DFT results

- high-pressure clinoenstatite (magnesium metasilicate), at a pressure of 4 GPa: rigid-ion Morse (force field) lowest zone-center optical phonon frequency (negative if imaginary) 162.9 cm⁻¹